Calculated properties

When the gas-phase ligand exchange Ti(N(CH3)2)3Cp + AlH3 → TiH(N(CH3)2)2Cp + AlH2(N(CH3)2) is calculated with r2SCAN-D4//ωB97X-D3(BJ) (remark: not checked against measurements; the saddle lies below the separated products; part of the path wasn't followed, so the barrier may be higher), the Δ‡H at 298 K referenced to the separated reactants (singlet reaction path) is -103.0 kJ/mol.

When the removal of one chlorine atom from an isolated InCl3 molecule to leave InCl2 is calculated with PBE0-D3(BJ)//ωB97X-D3(BJ) (remark: not checked against measurements), the 0 K bond dissociation energy is 3.59 eV.

When an inhibitor layer of iodoethane (bound by EtI + H* → C2H5* + HI) on amorphous Si3N4 surface with 4.3 NH2 nm⁻² and 4.3 NH nm⁻² (1.16 nm² surface unit cell, packing density 0.9 molecules/nm²) is calculated with r2SCAN+rVV10 (remark: one patch of a glass that a learned potential made; the slab has a lower form; this layer may not form), the mean C-N bond length to the surface is 1.46 Å, the average Bader partial charge of the largest surface-bound fragment of a molecule is 0.36 e and the μ_cell(inhibited) − μ_cell(uninhibited), positive for the positive end outward is -0.03 e Å.

When the gas-phase reaction Si(CH3)3(NHSi(CH3)3) + SiF(OH)(OSiH3)2 → Si(CH3)3(OSiF(OSiH3)2) + Si(CH3)3(NH2) (second reactant: a molecular model of a silanol beside a fluoride; surface modeled: silica) is calculated with ωB97X-D3(BJ), the Si–O internuclear separation for the new bond in the first-listed product is 1.67 Å, the MBO of the newly formed Si–O bond in product 1 is 1.02, the reaction-centre Si charge in the first product by Hirshfeld partitioning is 0.46 e, the length of the newly formed H–N bond in the second product is 1.01 Å and the second-product Mayer bond order for the newly created H–N bond is 0.95.

When the combined attack of HF and H3O⁺ on an YCl2(H2O)-OY(OH)2(H2O) cluster representing Y2O3 with Y–O bond rupture in aqueous medium (3 extra explicit H2O, [preassociated etchant] = 1 M, via initial coordination of the entering group to the metal) is calculated with ωB97M-V/SMD//B3LYP-D4 (remark: this method missed its lab check; the metal has fewer neighbors than in many solids, so may react far more easily than its film; the metal may hold too few waters; ωB97M-V's barriers on metals are below measured ones; forms with a further bridge, which can be much lower, were left out), the Δ‡G at 25 °C (greatest increase from the reactants or any preceding local minimum) is 61.0 kJ/mol and the common logarithm of the transition-state theory (TST) rate per bond per second with 1 molar pre-associated etchant at 25 °C is 2.1.

When a single gas-phase pair of neutral Sn and Bi atoms (collision: head-on, energy: CM frame, electronic state: lowest found) is calculated with scalar-relativistic MP2 (remark: not checked against measurements), the r_min at 300 eV is 1.045 Å.

When tetragonal MoSi2 in I4/mmm (C11b, tension ∥ [101], all other σij = 0) is calculated with DFT (r2SCAN), the lateral strain normal to both the tensile axis and [010] at 1% elongation is -0.1 %, the lateral strain normal to both the tensile axis and [010] at 2.5% elongation is -0.3 %, the lateral strain normal to both the tensile axis and [010] at 5% elongation is -0.6 %, the lateral strain normal to both the tensile axis and [010] at 7.5% elongation is -0.8 % and the lateral strain normal to both the tensile axis and [010] at 10% elongation is -1.1 %.

We ran DFT (r2SCAN) on magnesium at an interstitial site in alpha-quartz SiO2 and found that its magnesium Bader net charge at a total defect charge of +2 is 1.78 e and its magnesium Bader net charge at a total defect charge of 0 is 1.77 e.

When a C atom (in C2H5O; bonded to 3 H and C) of reacted Si(OEt)4 (split into C6H15O3Si (on Ir and O) and C2H5O (on Ir)) on Ir(111) with a quarter monolayer of O adsorbed at fcc hollows in a (2×2) pattern (coverage 0.98 × 10¹⁴ cm⁻²) is calculated with RPBE ΔSCF on r2SCAN+rVV10 geometries (remark: its lab check passed, but had no case like this; other products may be lower), the C 1s core-level binding energy (CLBE, Fermi-level reference, aligned to one measured peak) is 283.62 eV.

We ran DFT (r2SCAN) on hexagonal LuIrSn in P-62m (r2SCAN-optimized geometry) and found that its average Fermi velocity is 4.99 ×10⁵ m/s.

We ran DFT (r2SCAN) on an In atom (neighbours O at 2.11, 2.17, 2.17, 2.20 and 2.32 Å; H at 1.88 Å; nearest metal Ga at 3.11 Å; 1.88 Å from the defect) at interstitial H (charge -1; as H on metal; nearest metals In at 1.9 Å, In at 2.1 Å, Ga at 2.2 Å, Zn at 3.0 Å and Zn at 3.1 Å) in amorphous In-Ga-Zn oxide (In:Ga:Zn = 5:1:3) (remark: such values missed their lab check, which had only other elements; a learned potential made the glass; usually not the lowest form at this charge) and found that its ¹¹⁵In C_Q is -187 MHz and its quadrupolar asymmetry parameter ηQ is 0.42.

We ran HSE06 (partly with r2SCAN force constants) + T-matrix and Boltzmann transport on a calcium substitutional on silicon in β-SiC (defect charge +1, spin moment 3 μB, concentration 1·10²⁰ cm⁻³, neglecting scattering by free electrons and holes) (remark: the same calculation in r2SCAN missed its lab check on dopants that give free carriers; the defect's scattering is probably a little low; leaves out scattering by the defect's spin or reorientation; may not be converged in the phonon mesh; from a small supercell, whose images affect the defect strongly) and found that its lattice thermal conductivity κL at 300 K including only the force-constant perturbation of the defect is 167 W/(m K).

We ran optB88-vdW on rev-vdW-DF2 geometries on an ordered monolayer of the carboxylic acid C12H22O2 (R-COOH → RCOO* + ½ H2, R = undec-10-enyl) on adsorbate-free Cu(111) surface (coverage 3.64 molecules nm⁻², 1 per surface cell) (remark: not checked against measurements; noisy by about 0.05 eV) and found that its WF of the uncoated surface is 5.08 eV.

We ran a collision-limit estimate on CCSD(T)//PBE0-D3(BJ) on the gas-phase reaction Mo(CO)5(NCMe) → Mo(CO)5 + MeCN (NCMe: acetonitrile) (remark: not checked against measurements) and found that its maximum possible log10 k∞ at 200 °C, k∞ in s⁻¹ is 4.2, its maximum possible log10 k∞ at 300 °C, k∞ in s⁻¹ is 6.7 and its maximum possible log10 k∞ at 400 °C, k∞ in s⁻¹ is 8.4.

When the gas-phase dissociative electron attachment e⁻ + InMe2(NHtBu) → InMe(NHtBu) + CH3⁻ is calculated with r2SCAN-D4//ωB97X-D3(BJ) (remark: not checked against measurements), the thermochemical reaction threshold ΔE(0 K) is 2.57 eV.

We ran r2SCAN ΔSCF on P on Ga's site in zinc-blende GaP in F-43m (charge 0, atom: P with 3 Ga at 2.32 Å, 2.2 Å from the defect) (remark: such values missed their lab check, which had only other elements) and found that its P 2p core-level shift relative to the perfect crystal is -0.85 eV, its initial-state term of ΔEB(P 2p) (defective minus perfect crystal) is -0.87 eV and its core-hole screening component of the phosphorus 2p XPS chemical shift vs. the defect-free crystal is 0.02 eV.